chalcopyrite copper aluminum sulfide was studied in r2SCAN's bands and phonons, by Fröhlich's formula, where its larger of the electron and hole Fröhlich coupling constants, using r2SCAN phonons equals 0.7.